Simulation summary

Ba-Mg-Ga compound Ba2Mg3Ga in R-3m, no. 166; HSE06 hybrid DFT; calculated electronic band gap: 0.00 eV
copper silicide Cu3Si in Pmmm, no. 47; r2SCAN-L (remark: doubtful: it includes the strain energy of another functional's geometry); E_form: 0.07 eV per atom; vs measured: Cu3Si (phase not stated): formation enthalpy -13.6 kJ/mol
Ti4CuGaC2 in P-6m2; DFT (PBEsol); volume per atom: 13.0 Å3/atom
Na2Cs2OAt2 in I4/mmm, no. 139; HSE06 hybrid DFT; volume per atom: 37.7 Å3/atom
rhombohedral SnCdO3; PET-OMAD-S (machine-learned potential); volume per atom: 13.0 Å3/atom
Cd-Y-Zn-Al compound CdY4Zn2Al in R-3m, no. 166; r2SCAN meta-GGA; electrical resistivity at 300 K: 47.8 uOhm cm
HfRhP in P-62m, on the lattice of TaRhP; WC; average DOS within approximately ±0.2 eV of the Fermi level: 0.505 states/eV per atom
Si3C in P3m1, no. 156, at 12 GPa; HSE06 hybrid DFT; volume per atom: 12.5 Å3/atom